DFT results

formula, space group, system, method, remark, result
AuCu5, P-62m, -, DFT (r2SCAN), -, density of states within about 0.4 eV of the Fermi level 0.299 states/eV per atom
Ni6BSi2, P31m, "neutral Ni vacancy (13-fold site), 27-atom cell", r2SCAN+rVV10, -, density of states within about 0.4 eV of the Fermi level 0.451 states/eV per atom
ZrTiN, C2/m, "neutral N interstitial, 36-atom cell", hybrid DFT (HSE06), -, density of states within about 0.4 eV of the Fermi level 0.407 states/eV per atom
Mo2AsP, Pmc21, -, optPBE-vdW, -, density of states within about 0.4 eV of the Fermi level 0.668 states/eV per atom; energy of mixing from MoAs and MoP in the Pnma structure 22.34 meV/atom
tetragonal SrAgZnSi2, I-4m2, "Zn-site In, sublattice concentration 1/5", v2-sregTM, -, density of states within about 0.4 eV of the Fermi level 0.219 states/eV per atom
tetragonal yttrium tetraboride, P4/mbm, "Y-site In, sublattice concentration 1/8", EV93, -, density of states within about 0.4 eV of the Fermi level 0.130 states/eV per atom
cubic TaFe2Sn, Fm-3m, "neutral vacancy on the Sn sublattice, 32 atoms/cell", DFT (PBEsol), not the ground state, density of states within about 0.4 eV of the Fermi level 0.674 states/eV per atom; spin polarisation near the Fermi level 43.42 %; net spin moment of the cell 4.031 μB; largest spin moment on one atom 0.493 μB
monoclinic Ge7Si4C, Cm, -, DFT-LDA, -, density of states within about 0.4 eV of the Fermi level 0.077 states/eV per atom
monoclinic In5As2Sb3, C2/m, -, OFR2, -, density of states within about 0.4 eV of the Fermi level 0.490 states/eV per atom
tetragonal Sr2YAg2, P4/mbm, "Ag-site Au, sublattice concentration 1/12", HISS, -, density of states within about 0.4 eV of the Fermi level 0.660 states/eV per atom
monoclinic ZrTiTe4, P2/m, "Te-site Ge (next to 1 Ti and 2 Zr), sublattice concentration 1/16", DFT-LDA, -, density of states within about 0.4 eV of the Fermi level 0.470 states/eV per atom
hexagonal Ti5Sn3, P63/mcm, "Sn-site Bi, sublattice concentration 1/12", DFT (PBEsol), -, density of states within about 0.4 eV of the Fermi level 0.950 states/eV per atom